## Sc2Co3Ga (P63/mmc)
PET-OMat-S (machine-learned potential) results
modulus of rigidity (Hill average): 42.27 GPa
polycrystalline Young's modulus (Hill): 114.0 GPa
second-order elastic constant C11: 203.1 GPa
second-order elastic constant C12: 91.88 GPa
second-order elastic constant C13: 90.53 GPa
second-order elastic constant C33: 179.1 GPa

## Rh3Cu4 (I4/mmm)
SevenNet-0 (machine-learned potential) results
modulus of rigidity (Hill average): 40.27 GPa
polycrystalline Young's modulus (Hill): 112.2 GPa
second-order elastic constant C11: 251.0 GPa
second-order elastic constant C12: 126.8 GPa
second-order elastic constant C13: 156.1 GPa
second-order elastic constant C33: 199.5 GPa

## FeNi4 (I4/m)
EAM (force field) results
modulus of rigidity (Hill average): 72.89 GPa
polycrystalline Young's modulus (Hill): 190.4 GPa
ν_VRH: 0.306
polycrystalline longitudinal elastic wave velocity v_l: 5.466 km s⁻¹
v_t (polycrystal): 2.887 km s⁻¹
Debye temperature derived from elastic moduli: 431.6 K

## ordered KI0.5Br1.5 (C2/m)
MACE-MPA-0 (machine-learned potential) results
modulus of rigidity (Hill average): 1.77 GPa
polycrystalline Young's modulus (Hill): 5.01 GPa
highest zone-center phonon frequency of the computed cell: 194.0 cm-1
enthalpy of mixing ΔH_mix from the C2/m end members KBr2 and KI2: -49.96 meV/atom
ν_VRH: 0.419
polycrystalline longitudinal elastic wave velocity v_l: 2.168 km s⁻¹

## Mg2ScPd (F-43m)
PET-OMat-S (machine-learned potential) results
modulus of rigidity (Hill average): 18.99 GPa
polycrystalline Young's modulus (Hill): 52.10 GPa
second-order elastic constant C11: 77.79 GPa
second-order elastic constant C12: 62.67 GPa
second-order elastic constant C44: 34.54 GPa
ν_VRH: 0.372

## AgAlSiTeSe3 (P1)
PBEsol results
modulus of rigidity (Hill average): 19.73 GPa
polycrystalline Young's modulus (Hill): 50.18 GPa
highest zone-center phonon frequency of the computed cell: 401.8 cm-1
enthalpy of mixing ΔH_mix from the I-4 end members AgAlSiTe4 and AgAlSiSe4: 9.106 meV/atom
ν_VRH: 0.272
polycrystalline longitudinal elastic wave velocity v_l: 3.568 km s⁻¹

## In3Bi3SeS7 (Cm)
PET-OMAD-S (machine-learned potential) results
modulus of rigidity (Hill average): 9.06 GPa
polycrystalline Young's modulus (Hill): 25.66 GPa
highest zone-center phonon frequency of the computed cell: 277.4 cm-1
enthalpy of mixing ΔH_mix from the R-3m end members In3Bi3Se8 and In3Bi3S8: 3.716 meV/atom
ν_VRH: 0.416
polycrystalline longitudinal elastic wave velocity v_l: 3.346 km s⁻¹

## TiMnAl2 (P4/mmm)
PET-OMat-S (machine-learned potential) results
modulus of rigidity (Hill average): 75.98 GPa
polycrystalline Young's modulus (Hill): 187.4 GPa
second-order elastic constant C11: 225.6 GPa
second-order elastic constant C12: 45.22 GPa
second-order elastic constant C13: 89.69 GPa
second-order elastic constant C33: 155.0 GPa

## Rb3KIn4Sb4H4 (R3m)
PET-OMat-S (machine-learned potential) results
modulus of rigidity (Hill average): 10.46 GPa
polycrystalline Young's modulus (Hill): 26.72 GPa
second-order elastic constant C11: 46.41 GPa
second-order elastic constant C12: 17.17 GPa
second-order elastic constant C13: 8.25 GPa
second-order elastic constant C33: 28.24 GPa

## Cd2HgS2Se (Imm2)
PBEsol results
modulus of rigidity (Hill average): 16.15 GPa
polycrystalline Young's modulus (Hill): 44.31 GPa
ν_VRH: 0.372
polycrystalline longitudinal elastic wave velocity v_l: 3.621 km s⁻¹
v_t (polycrystal): 1.634 km s⁻¹

## Ba2SnBi2 (Cmc21)
PET-MAD-S 1.6 (machine-learned potential) results
modulus of rigidity (Hill average): 13.55 GPa
polycrystalline Young's modulus (Hill): 34.59 GPa
ν_VRH: 0.276
polycrystalline longitudinal elastic wave velocity v_l: 2.572 km s⁻¹
v_t (polycrystal): 1.430 km s⁻¹
Debye temperature derived from elastic moduli: 137.9 K

## Ba2TmCu3O6 (P4/mmm)
SevenNet-l3i5 (machine-learned potential) results
modulus of rigidity (Hill average): 39.73 GPa
polycrystalline Young's modulus (Hill): 103.9 GPa
second-order elastic constant C11: 206.5 GPa
second-order elastic constant C12: 95.29 GPa
second-order elastic constant C13: 43.29 GPa
second-order elastic constant C33: 105.0 GPa

## Ba2Bi2O2Te3 (C2/m)
SevenNet-0 (machine-learned potential) results
modulus of rigidity (Hill average): 12.07 GPa
polycrystalline Young's modulus (Hill): 31.29 GPa
ν_VRH: 0.296
polycrystalline longitudinal elastic wave velocity v_l: 2.532 km s⁻¹
v_t (polycrystal): 1.362 km s⁻¹
Debye temperature derived from elastic moduli: 143.5 K

## Pd2Hf3Si4 (C2/m)
PET-OMat-S (machine-learned potential) results
modulus of rigidity (Hill average): 58.63 GPa
polycrystalline Young's modulus (Hill): 156.2 GPa
highest zone-center phonon frequency of the computed cell: 442.1 cm-1
ν_VRH: 0.333
polycrystalline longitudinal elastic wave velocity v_l: 4.928 km s⁻¹
v_t (polycrystal): 2.469 km s⁻¹

## RbNa2H3 (Immm)
MACE-MPA-0 (machine-learned potential) results
modulus of rigidity (Hill average): 11.81 GPa
polycrystalline Young's modulus (Hill): 29.03 GPa
ν_VRH: 0.229
polycrystalline longitudinal elastic wave velocity v_l: 4.087 km s⁻¹
v_t (polycrystal): 2.422 km s⁻¹
Debye temperature derived from elastic moduli: 302.0 K

## Sc5CuSe6S2 (R3m)
PET-MAD-S 1.6 (machine-learned potential) results
modulus of rigidity (Hill average): 22.63 GPa
polycrystalline Young's modulus (Hill): 60.84 GPa
highest zone-center phonon frequency of the computed cell: 348.1 cm-1
enthalpy of mixing ΔH_mix from the F-43m end members Sc5CuS8 and Sc5CuSe8: 2.071 meV/atom
ν_VRH: 0.344
polycrystalline longitudinal elastic wave velocity v_l: 4.782 km s⁻¹